Computed values

formula, case, method, remark, high-temperature end of the ALD window for a scan from 50 to 400 °C [°C]
"thermal ALD of W on W(110) from W(CO)6, then O3, then H2", "doses: 10 Pa for 2 s then 100 Pa for 10 s then 100 Pa for 10 s, with 5 s purges", a mean-field microkinetic model on rev-vdW-DF2 (worse than guessing on published processes), "this model missed its lab check; the model has no sink for the precursor's carbon, so any that stays limits growth; no sign that the precursor is stable; saturation is unsure, as dense layers rebuild the surface; rests on which adsorbates are assumed to crowd each other; the precursor may go on decomposing, so the real window may end far lower; the film may be impure", 400
"thermally driven ALD of TiSi2 on the silicon-terminated (021) plane of its C49 polymorph (cell edges b > c > a), dosing TiF4 and then SiH4", "doses: 10 Pa for 2 s then 100 Pa for 10 s, with 5 s purges", a mean-field microkinetic model on r2SCAN+rVV10//rev-vdW-DF2 (worse than guessing on published processes), "this model missed its lab check; some by-products' volatility is assumed; a dose's limit may be the assumed depth at some temperatures; near this end, the outcome rests on a by-product's vapour pressure, which is very unsure", 400